DFT results

formula	space group	theory	net magnetic moment [μB per atom]
Hf2Te3	No. 160	r2SCAN+rVV10	0.00
Ag2NiTeO6	No. 146	r2SCANh	0.00
Hf2TiGeO8	No. 121	r2SCAN meta-GGA	0.00
SrThTa2O8	No. 5	r2SCAN meta-GGA	0.00
NaNbSiO5	No. 33	r2SCAN meta-GGA	0.00
ThZrTe6	Pm	r2SCAN+D4	0.00
SiTe2O8	No. 13	HSE06 hybrid DFT	0.00
Tl2HgSnTe4	No. 121	r2SCAN+rVV10	0.00
InSnAsSe	R3m	HSE06+D3	0.00
KV4O10F	Cm	r2SCAN meta-GGA	0.00
cubic inverse Heusler Mn2IrGa	-	OFR2	0.50
MgNi3B2	No. 180	r2SCAN meta-GGA	0.00
ZrNb3O6	R-3	r2SCAN meta-GGA	0.00
silicon	No. 138	r2SCAN meta-GGA	0.00
Y3Cu3O8	No. 4	r2SCAN+U	0.00
zinc-blende lithium chloride	-	r2SCAN meta-GGA	0.00
BeSb2	No. 92	r2SCAN meta-GGA	0.00
Ag2MgF8	No. 124	r2SCAN meta-GGA	0.00
Nb6IrAl	No. 200	r2SCAN meta-GGA	0.00
ScSbO4	No. 18	r2SCAN meta-GGA	0.00
Lu2Sc2Ag3Al	No. 115	DFT (PBEsol)	0.00
Y5Cu2Bi	No. 140	r2SCAN meta-GGA	0.00
CaMgMn2O4	No. 31	HSEsol	0.00
TlCu2TaTe4	No. 5	r2SCAN+rVV10	0.00
Ba2Zn	No. 139	rev-vdW-DF2	0.00
Fe2Ni3Pt3	Im-3m	r2SCAN meta-GGA	1.28
LuScGe2	Pmmn	r2SCAN meta-GGA	0.00
Zn2SiAs3	No. 44	r2SCAN meta-GGA	0.00
La8Mg	No. 139	DFT (PBEsol)	0.00
BN	P-6m2	r2SCAN meta-GGA	0.00
ScPtZn	No. 63	r2SCAN meta-GGA	0.00
beryllium oxide	No. 62	r2SCAN+rVV10	0.00